Calculated properties

Compound, Space group, System, Method, Remark, Result
NbIrGe, P-42m, -, GGA-PBEsol, -, density of states within about 0.4 eV of the Fermi level 0.320 states/eV per atom; shear modulus (Hill average) 65.84 GPa; Young's modulus (Hill average) 177.1 GPa; elastic constant C11 268.9 GPa; elastic constant C12 155.9 GPa; elastic constant C13 147.8 GPa
MgZrPd2, Cmmm, -, r2SCAN meta-GGA, -, density of states within about 0.4 eV of the Fermi level 0.592 states/eV per atom; energy relative to the P4/mmm order 7.539 meV/atom
PbGe8C7, P3m1, -, rev-vdW-DF2, -, density of states within about 0.4 eV of the Fermi level 0.220 states/eV per atom
CoPtNi3Al5, I4mm, +1.5% biaxial strain in the (001) plane, r2SCAN meta-GGA, -, "density of states within about 0.4 eV of the Fermi level 0.496 states/eV per atom; energy relative to the unstrained cell 2.063 meV/atom; mean in-plane stress, positive in tension 1.447 GPa"
VMo3Se5Te3, P3m1, -, optB88-vdW, -, density of states within about 0.4 eV of the Fermi level 0.658 states/eV per atom; spin polarisation near the Fermi level 12.08 %; largest spin moment on one atom 1.164 μB
Ru7Si2O12, C2/c, -, rMS-RPBEl, -, density of states within about 0.4 eV of the Fermi level 0.438 states/eV per atom
LaTa2Fe3, P4/mmm, spins alternating (110) planes, GGA-PBEsol, -, density of states within about 0.4 eV of the Fermi level 0.900 states/eV per atom; largest spin moment on one atom 0.000 μB; energy relative to the ferromagnetic start -2.07 meV per Fe atom
Ba2CoPO6, Fm-3m, spins alternating (111) planes, GGA-PBEsol, -, density of states within about 0.4 eV of the Fermi level 0.426 states/eV per atom; largest spin moment on one atom 2.735 μB; energy relative to the ferromagnetic start 4.91 meV per Co atom
InSbSe4, P-1, -, EV93, -, density of states within about 0.4 eV of the Fermi level 0.379 states/eV per atom
Ag5Cu4Ge2Sb, P3m1, on the lattice of Ni5Cu4Ge2Sb, r2SCAN meta-GGA, -, density of states within about 0.4 eV of the Fermi level 0.227 states/eV per atom
Ti2Co5NiAl4, I4/mmm, -, AM05, -, density of states within about 0.4 eV of the Fermi level 0.689 states/eV per atom
trigonal iron thiogallate, -, spins ferromagnetic, DFT-LDA, -, density of states within about 0.4 eV of the Fermi level 0.583 states/eV per atom; spin polarisation near the Fermi level -57.10 %; largest spin moment on one atom 3.083 μB
InAl5N5Sb, Cm, -, r2SCAN meta-GGA, -, density of states within about 0.4 eV of the Fermi level 0.121 states/eV per atom
K2NaYb3S6, C2/m, -, GGA-PBEsol, "doubtful: a missing or small moment may come from starting with too little spin, or none", density of states within about 0.4 eV of the Fermi level 3.126 states/eV per atom
PdFe8Pt3, P2/m, -, r2SCAN meta-GGA, -, density of states within about 0.4 eV of the Fermi level 0.678 states/eV per atom; spin polarisation near the Fermi level -63.24 %; shear modulus (Hill average) 48.57 GPa; Young's modulus (Hill average) 134.3 GPa; largest spin moment on one atom 3.198 μB; Poisson's ratio (Hill average) 0.383
Ge3Bi2Se6, R3m, at 2 GPa, r²SCAN+rVV10, -, density of states within about 0.4 eV of the Fermi level 0.183 states/eV per atom